First-principles data

We ran r2SCAN ΔSCF on r2SCAN+rVV10 geometries on a surface Hf atom (bonded to 6 O, and to C of the adsorbate; 2.0 Å below the adsorbate-free surface's top heavy atom) beside intact adsorbed hexafluoroacetylacetone (enol) on hydroxylated monoclinic (-111) HfO2 with surface densities of 2.3 × 10¹⁴ cm⁻² terminal OH, 2.3 × 10¹⁴ cm⁻² bridging OH and 2.3 × 10¹⁴ cm⁻² H2O (coverage 0.76 × 10¹⁴ cm⁻²) (remark: its lab check passed, but had no case like this; its calibration, in a metal, may not carry over; at best metastable, as a reacted form is lower; a bond of the surface opens; less sure for a transition metal in a compound) and found that its binding energy Eb of the hafnium 4f7/2 level with respect to the vacuum level of the surface without adsorbates (calibrated to one measured line) is 20.95 eV.